Computed values

near-interfacial O_i defect in an a-SiO2/a-InGaZnO4 stack, 1.2 Å into the amorphous InGaZnO4 from interface 1, bonded to 1 In + 1 O at charge +2, bonded to 2 Ga + 1 In at charge -2 by TASK (remark: one site in one model; the glass itself may hold the carrier; includes a wider rearrangement of the stack; not converged with the cell's size; the same calculation in HSE06 missed its lab check) -> defect level (+2/+1) above E_V of a-InGaZnO4 0.29 eV
Al_Ga defect near the interface between amorphous Al2O3 and the amorphous InGaZnO4 beneath it, 0.3 Å into the amorphous InGaZnO4 from interface 2, at a site bonded to 5 O by HISS (remark: one site in one model; involves a charge at which the stack's own anions bond to each other; not converged with the cell's size; the same calculation in HSE06 missed its lab check) -> defect level (+2/0) above E_V of a-InGaZnO4 2.08 eV
V_O with added S near the a-HfO2/a-InGaZnO4 interface, 0.0 Å into the amorphous HfO2 from interface 1 by TASK (remark: one site in one model; a metastable level in HSE06; the glass itself may hold the carrier; the passivant doesn't stay bonded at the defect; the defect moves or rebonds away from this site; includes a wider rearrangement of the stack; the same calculation in HSE06 missed its lab check) -> defect level (+6/+5) above E_V of a-InGaZnO4 2.45 eV